DFT results

defect-free In-O bonding site near the interface of an a-SiO<sub>2</sub> film on a-InGaZnO<sub>4</sub> (model 2), 0.4 Å into the amorphous SiO2 from interface 1, total charge 0, reaction: among the atoms of In-O + H2, a step that breaks H-H and forms In-H and O-H by RPBE (remark: one path at one site in one model; not checked against measurements) -> ΔE = E<sub>final</sub> − E<sub>initial</sub> 1.43 eV
oxygen vacancy near the Si<sub>4</sub>O<sub>5</sub>N<sub>2</sub>/Si(001) interface, 4.7 Å into the amorphous Si4O5N2 from interface 1, total charge +1, reaction: among the atoms of Si-H-Si, a step that breaks Si-H and forms N-H by HISS (remark: one path at one site in one model; the products have a lower arrangement; not checked against measurements) -> ΔE = E<sub>final</sub> − E<sub>initial</sub> 2.20 eV
regular Si-O bond near the interface of monoclinic HfO2(001) on amorphous SiO2, 0.6 Å into the amorphous SiO2 from interface 1, total charge 0, reaction: Si-O + H2 → Si-H + H-O by RPBE (remark: one path at one site in one model; the bonds that change differ from those named; may include a change elsewhere in the stack; not checked against measurements) -> ΔE = E<sub>final</sub> − E<sub>initial</sub> 1.50 eV
regular Al-O bond near the interface of Al2O3 on GaN(0001), 1.6 Å into the amorphous Al2O3 from interface 1, the Ga face, (0001), of GaN against Al2O3, total charge 0, reaction: among the atoms of Al-O + H2, a step that breaks Ga-O, O-Al and H-H and forms Ga-H and O-H by r²SCAN (remark: one path at one site in one model; not checked against measurements) -> ΔE = E<sub>final</sub> − E<sub>initial</sub> 0.49 eV
Si dangling bond back-bonded to three O atoms near the interface of SiO<sub>2</sub> on the polar (0001) and (000-1) faces of 4H-SiC, 4.6 Å into the amorphous SiO2 from interface 1, the Si face, (0001), of 4H-SiC against SiO2, total charge 0, reaction: Si• + H2O → Si-OH + H by HSE (remark: one path at one site in one model; not checked against measurements) -> ΔE = E<sub>final</sub> − E<sub>initial</sub> -0.45 eV
V_O near an interface of HfO<sub>2</sub>/SiO<sub>2</sub>/Si(001), 2.6 Å into the amorphous SiO2 from interface 1, the upper (001) face of Si against SiO2, total charge 0, reaction: among the atoms of Si-Si + HF, a step that breaks F-H and forms Hf-O, O-Hf, Si-H and Si-F by HSE (remark: one path at one site in one model; the reactants have a lower arrangement; not checked against measurements) -> ΔE = E<sub>final</sub> − E<sub>initial</sub> -3.77 eV
threefold-coordinated Si atom with one dangling bond and three Si neighbours, near the interface between SiO<sub>2</sub> and Si(001), 0.7 Å into the Si from interface 2, total charge 0, reaction: Si• + H2 → Si-H + H by r2SCAN+rVV10 (remark: one path at one site in one model; the released atom ends up bonded, not free; an end point may not be fully relaxed; the same calculation in HSE06 missed its lab check) -> ΔE = E<sub>final</sub> − E<sub>initial</sub> 0.11 eV
•N=Si2 center near the Si<sub>3</sub>N<sub>4</sub> interface with polar GaN surfaces, 2.7 Å into the amorphous Si3N4 from interface 1, the Ga face, (0001), of GaN against Si3N4, total charge 0, reaction: N-H + H′2 → N-H′ + HH′ by HISS (remark: one path at one site in one model; the bonds that change differ from those named; an end point may not be fully relaxed; the path dips below its start; not checked against measurements) -> ΔE = E<sub>final</sub> − E<sub>initial</sub> -1.02 eV
threefold-coordinated N with a dangling bond (bonded to three Ga) near SiO<sub>2</sub>/GaN interfaces on polar GaN faces, 0.9 Å into the GaN from interface 2, the N face, (000-1), of GaN against SiO2, total charge 0, reaction: N• + H2 → N-H + H by LC-ωPBE (remark: one path at one site in one model; not checked against measurements) -> ΔE = E<sub>final</sub> − E<sub>initial</sub> -0.56 eV
intact In–O bond near the amorphous Al<sub>2</sub>O<sub>3</sub>/amorphous In<sub>3</sub>GaZn<sub>2</sub>O<sub>8</sub> interface, 1.7 Å into the amorphous In3GaZn2O8 from interface 1, total charge 0, reaction: among the atoms of In-O + HF, a step that breaks In-O, Zn-O, O-Al and O-H and forms Ga-F, In-O, In-O and O-H by HSE (remark: one path at one site in one model; not checked against measurements) -> ΔE = E<sub>final</sub> − E<sub>initial</sub> -0.88 eV
intact In–O bond near the amorphous Al<sub>2</sub>O<sub>3</sub>/amorphous InGaZn<sub>4</sub>O<sub>7</sub> interface, 2.0 Å into the amorphous InGaZn4O7 from interface 2, total charge 0, reaction: In-O + H2O → In-OH + H-O by HSE (remark: one path at one site in one model; not checked against measurements) -> ΔE = E<sub>final</sub> − E<sub>initial</sub> 0.02 eV
ordinary bond between two As atoms in the near-interface region of Al<sub>2</sub>O<sub>3</sub> on (001)-oriented, As-terminated In<sub>0.5</sub>Ga<sub>0.5</sub>As, 1.2 Å into the In0.5Ga0.5As from interface 1, the upper As-terminated (001) face of In0.5Ga0.5As against Al2O3, total charge 0, reaction: among the atoms of As-As + HF, a step that breaks As-As, Al-O and F-H and forms As-As, As-H, Al-F and Al-F by RPBE (remark: one path at one site in one model; an end point may not be fully relaxed; the path dips below its start; not checked against measurements) -> ΔE = E<sub>final</sub> − E<sub>initial</sub> -1.21 eV